r2SCAN gives monoclinic lanthanum magnesium tin oxide La2MgSnO6 in P2_1/c, #14 an electrons' distance to the next band at their edge of 0.60 eV, a holes' least distance to the next band, among the states near their edge of 0.08 eV, a hole mass in the lightest direction of 1.52 mₑ, a hole mass in the heaviest direction of 2.69 mₑ, a distance from the holes' edge to the other spin's of 0.00 eV and a holes' distance to the next band at their edge of 0.23 eV.

r²SCAN+rVV10 predicts that orthorhombic zirconium titanium oxide Zr2TiO6(211) in Pbcn, #60 has a surface energy of 1.51 J/m2.

HSE06 predicts that monoclinic rubidium barium niobium oxide Rb2BaNb2O7 in C2/m, #12 has a computed least direct gap of 3.53 eV.

r2SCAN predicts that orthorhombic Zr3CBi in Cmcm, #63 has a density of 8.42 g/cm³, an energy above competing phases of -42 meV/atom, a cohesive energy of 6.11 eV/atom and a states at Fermi level of 0.45 per eV per atom.

r²SCAN+rVV10 gives Rh2CuSn2 in Pmma a plasma frequency along a of 3.82 eV, a plasma frequency along b of 6.00 eV, a plasma frequency along c of 3.43 eV and a highest plasma frequency of any direction of 6.00 eV.

r²SCAN+rVV10 gives tetragonal In2LiAsSe2 in I-4m2, #119 an energy of formation of -0.80 eV/atom.

derived from HSE06, and from the study of a defect (r²SCAN+rVV10, against HSE06's band edges, with one trapped carrier's self-interaction removed) gives a Li_Mg center in trigonal magnesium cadmium selenide Mg4CdSe5 in P3m1, #156 a distance of the dopant's acceptor level from the nearer band edge of 0.52 eV.

r2SCAN predicts that the (10-1) surface of Hf3NiSi3 in C2/m (no spin) has a work function of 3.67 eV.

a hydrogen-like model (on r²SCAN+rVV10's band mass) gives an O_i center in monoclinic Ge2TeSe in Pm, #6 (remark: a hydrogen-like estimate) a defect's acceptor level, above the valence-band top of 0.00 eV and a defect's deepest level, from the nearer band edge of 0.00 eV.

r²SCAN+rVV10 gives Hf5ZrN4 in C2/m an energy of formation of -1.60 eV/atom.

r²SCAN+rVV10 gives orthorhombic praseodymium manganese nitride Pr2MnN3 in Immm, #71 (remark: 4f moments left out) a net moment of 0.00 μB/atom.

PBEsol predicts that cubic hafnium nickel antimonide Hf3Ni3Sb4 in I-43d, #220 has a net moment of 0.00 μB/atom.

r2SCAN predicts that orthorhombic hafnium molybdenum silicide HfMoSi in Pnma, #62 has a density of 10.18 g/cm³, an energy above competing phases of -63 meV/atom, a cohesive energy of 6.29 eV/atom and a states at Fermi level of 0.38 per eV per atom.

r²SCAN+rVV10 predicts that rhombohedral calcium hafnium antimonide CaHfSb2 in R-3m, #166 has a shear modulus of 37 GPa and a Young's modulus of 92 GPa.

r2SCAN gives the (112) surface of Sm3Pd7Ga4 in Immm an adsorption energy of whole CH4 in r2SCAN of -0.28 eV.

r²SCAN+rVV10 gives Sr3Hf2O7 in Ccce an energy of formation of -3.59 eV/atom.

r²SCAN+rVV10 gives rhombohedral magnesium nickel phosphide Mg2Ni3P in R-3m, #166 a shear modulus of 83 GPa and a Young's modulus of 209 GPa.

LDA gives orthorhombic barium bismuth sulfide Ba4BiS2 in Cmcm, #63 a largest atomic moment of 0.04 μB, a magnetisation of 0.02 T and a size of the spin polarisation at Fermi level of 8 %.

optB86b-vdW gives Al16BAs15S48 in Cm a volume of 21.5 Å³/atom.

PBE0 predicts that triclinic lanthanum tantalum oxide La6TaO12 in P-1, #2 has a computed least direct gap of 2.99 eV, a density of 6.60 g/cm³ and an energy above competing phases of 52 meV/atom.

r2SCAN gives cubic intermetallic Li2PtGa(111) in F-43m, #216 a surface energy of 0.80 J/m2.

r2SCAN predicts that orthorhombic silver sulfide Ag2S in Cmcm, #63 has a computed least direct gap of 1.61 eV. In experiments on Ag2S (low-temperature monoclinic, P21/c), the band gap is 1.0 eV (298 K).

r2SCAN gives ScAu4 in I4/m a shear modulus of 44 GPa and a Young's modulus of 119 GPa.

PBEsol predicts that monoclinic cobalt indium oxide Co3In2O8 in C2/m, #12 has an energy of formation of -1.29 eV/atom.